With r2SCAN+SOC, we obtain for Hf<sub>2</sub>ZrCuN in P4/mmm (constrained to the Hf<sub>2</sub>ZrAgN lattice) a DOS within ~0.2 eV of E<sub>F</sub> of 0.437 states/eV per atom.